With r2SCAN+SOC, we obtain for Pt$_{3}$Pd$_{3}$Ge$_{2}$Si [P$\bar{6}$, no. 174] (remark: doubtful: it includes the strain energy of another functional's geometry) an E$_{form}$ of -0.5 eV per atom.
With r2SCAN, we obtain for SrCaSb$_{4}$ [P$\bar{1}$, no. 2] (-0.5% (001) biaxial strain) (remark: without LO-TO splitting) an ω$_{max}$(Γ) of 175 cm^-1.